Computed values

rhombohedral Co3CuW2 (R-3m, no. 166)
functional: LDA
electronic density of states near the Fermi level (within about 0.2 eV): 1.558 states/eV per atom
spin polarisation near the Fermi level: -20.03 %
largest local spin magnetic moment μ_spin: 0.543 Bohr magnetons

cubic AgRh7 (Fm-3m, no. 225)
functional: HSE12s
electronic density of states near the Fermi level (within about 0.2 eV): 0.865 states/eV per atom
shear modulus (VRH average): 122.0 GPa
polycrystalline Young's modulus (Hill): 316.1 GPa
elastic modulus C11: 371.0 GPa
elastic modulus C12: 201.6 GPa
elastic modulus C44: 155.7 GPa

ZrAu3 (Pmmn), +3% biaxial strain in the (010) plane
functional: M06-SX
electronic density of states near the Fermi level (within about 0.2 eV): 0.336 states/eV per atom

Au5Cu3 (I4mm), at 2 GPa
functional: EV93
electronic density of states near the Fermi level (within about 0.2 eV): 0.268 states/eV per atom